First-principles data

rhombohedral BiSc7In24S48 [No. 146] by r²SCANh => calculated E_gap with SO coupling 2.00 eV, ρ 4.53 g/cm^3, decomposition energy (negative if stable) 43 meV per atom
monoclinic Hf5ZrN5 [No. 12], iron interstitial defect (Fe_i) by r²SCAN => E_b of one added Fe atom -3.14 eV, relaxation volume Ω_rel of an interstitial iron atom 12.0 Å3, net spin moment change of the simulation cell after inserting one iron atom 0.00 μB
orthorhombic Sb2SiO5 [No. 36] by the study of doping limits (r²SCAN, against HSE06's band edges) => E_CBM − E_pin for n-type doping 1.54 eV
monoclinic Mg6Pt5Cu [No. 10] by r²SCAN => magnetic moment 0.00 μ_B/atom
Ba3SnO4 [Pnma], (100) surface by r²SCAN (remark: may be polar) => surface energy 0.62 J/m2
orthorhombic LaNi4Pt [No. 65] by r²SCAN+rVV10 => ρ 10.71 g/cm^3, decomposition energy (negative if stable) -24 meV per atom, cohesive energy 5.44 eV per atom, D(E_F) 0.67 per eV per atom
tetragonal Sc2CuSb4 [No. 115] by r²SCAN+rVV10 (remark: with most of the surface rearranged) => elongation of the Wulff shape 1, flatness of the Wulff construction 1.08, dominant facet family's share of the equilibrium crystal shape (ECS) area 41 %, weighted surface energy of the Wulff shape 0.796 J/m2, formation energy at a particle size of 5 nm -0.444 eV per atom, particle sphericity from the Wulff construction 0.95
monoclinic Bi3SbS6 [No. 11], (10-2)-oriented surface by the study of adsorption in HSE06 (starting from r²SCAN+rVV10's structures) => HSE06 adsorption energy of CO 0.01 eV
Co3InSnS2 [R-3m] by HSE => calculated band gap 0.72 eV
orthorhombic LaIn2 [No. 74], (112)-oriented surface by r²SCAN => surface energy 0.78 J/m2
YAu4Si2 [Cmmm] by r²SCAN => mean atomic volume 18.2 Å3/atom
AgAlSnSe4 [I-4] by r²SCAN+rVV10 => lowest antisite pair formation energy 0.24 eV
cubic ordered Ga0.875Al0.125Sb [No. 216] by r²SCAN => ρ 5.34 g/cm^3, decomposition energy (negative if stable) 1 meV per atom, cohesive energy 2.98 eV per atom
tetragonal Ti4SnSb [No. 107], (001)-oriented surface by r²SCAN => r²SCAN adsorption energy E_ads of molecularly adsorbed H2O -0.80 eV
tetragonal Ag2TaNbO6 [No. 123], (001)-oriented surface by r²SCAN (remark: perhaps lowered by a distortion) => surface energy 0.98 J/m2
Ti6SiN4 [Cmcm] by r²SCAN => ρ 5.05 g/cm^3, decomposition energy (negative if stable) 35 meV per atom, cohesive energy 6.34 eV per atom, D(E_F) 0.54 per eV per atom